Simulation summary

Calculations on GaAlN2 (space group P3m1) (-2% biaxial strain in the (0001) plane) with DFT (PBE) yield a hole mass (harmonic mean over directions) of 0.575 m_e, an energy relative to the unstrained cell of 11.90 meV/atom and a mean in-plane stress, positive in tension of -9.102 GPa.
Calculations on monoclinic HfGePbO6 (space group P2) with DFT (PBEsol) (remark: doubtful) yield a hole mass (harmonic mean over directions) of 4.647 m_e.
Calculations on BiScO3 (space group Pnma) (+1.5% uniaxial strain along [100]) with DFT (PBEsol) (remark: doubtful) yield a hole mass (harmonic mean over directions) of 1.023 m_e.
Calculations on Na2FeO3 (space group Cmc21) (-0.5% biaxial strain in the (001) plane) with revTPSS yield a hole mass (harmonic mean over directions) of 2.144 m_e and a largest spin moment on one atom of 2.743 μB.
Calculations on tetragonal Pb3STe2 (space group I4/mmm) (biaxially strained by -1.6% in the (001) plane) with r2SCAN meta-GGA yield a hole mass (harmonic mean over directions) of 0.108 m_e, an energy relative to the unstrained cell of 6.786 meV/atom and a mean in-plane stress, positive in tension of -2.161 GPa.
Calculations on trigonal Ga5YN6 (space group P-3m1) with DFT (PBEsol) (remark: doubtful) yield a hole mass (harmonic mean over directions) of 0.987 m_e.
With DFT (PBE), we obtain for monoclinic ordered Hf0.25Ti0.75O2 (space group C2/m) (biaxially strained by -1% in the (100) plane) a hole mass (harmonic mean over directions) of 3.027 m_e.
With rev-vdW-DF2, we obtain for orthorhombic ordered W0.25Mo0.75S2 (space group Cmcm) a hole mass (harmonic mean over directions) of 0.736 m_e, a shear modulus (Hill average) of 42.90 GPa, a Young's modulus (Hill average) of 105.0 GPa, a highest zone-centre vibration of the computed cell of 462.2 cm⁻¹, an energy relative to the Pmm2 order of -0.408 meV/atom and a Poisson's ratio (Hill average) of 0.224.
Calculations on monoclinic ordered In0.25Al0.75P0.25As0.75 (space group Pm) (under uniaxial strain of -1.6% in the [001] direction) with DFT (PBEsol) yield a hole mass (harmonic mean over directions) of 0.237 m_e, an energy relative to the unstrained cell of 1.931 meV/atom and a uniaxial stress, positive in tension of -1.579 GPa.
Calculations on orthorhombic AlB3N4 (space group Pmm2) (3 GPa) with PBE+D3(BJ) (remark: doubtful) yield a hole mass (harmonic mean over directions) of 1.129 m_e.
With DFT (PBE), we obtain for orthorhombic Ge2SbNbO6 (space group Amm2) a hole mass (harmonic mean over directions) of 0.686 m_e.
Calculations on MnPbCl6 (space group R3) with DFT-LDA yield a hole mass (harmonic mean over directions) of 2.652 m_e and a largest spin moment on one atom of 2.723 μB.
With DFT (PBEsol), we obtain for trigonal ordered AlAs0.5P0.5 (space group P3m1) (fixed Ga2AsP cell) a hole mass (harmonic mean over directions) of 0.352 m_e.
With DFT (PBE), we obtain for rhombohedral ordered Ga0.5Al1.5O3 (space group R-3) (under uniaxial strain of -1% in the [11-20] direction) (remark: doubtful) a hole mass (harmonic mean over directions) of 1.931 m_e.
With r2SCAN meta-GGA, we obtain for orthorhombic potassium metasilicate (K2SiO3) (space group Cmc21) (remark: doubtful) a hole mass (harmonic mean over directions) of 4.913 m_e.
Calculations on hexagonal ordered GaSe0.5S0.5 (space group P-6m2) with PBE+D3(BJ) yield a hole mass (harmonic mean over directions) of 0.304 m_e.